Computed values

Pb3O2(TeO3) [Cmc21] / DFT (PBE) / D$_{calc}$: 6.39 g/cc / cohesive energy: 4.05 eV atom⁻¹ [expt.: Pb3O2(TeO3) (cubic): density = 6.65 g/cm³ (powder, calculated from X-ray cell)]
Be11C4N2 [I4/mmm] / DFT (r2SCAN) / D$_{calc}$: 2.33 g/cc / cohesive energy: 5.33 eV atom⁻¹
pyrochroite manganese(II) hydroxide / r2SCAN+U+rVV10 / D$_{calc}$: 3.38 g/cc / energy relative to the most stable decomposition products: -24 meV atom⁻¹ [expt.: density = 3.258 g/cm³ (pyrochroite, 291 K, specific gravity)]
Cs$_2$Tl$_5$SbF$_{10}$ [P1, no. 1] / r2SCAN+rVV10 / D$_{calc}$: 6.56 g/cc / cohesive energy: 3.65 eV atom⁻¹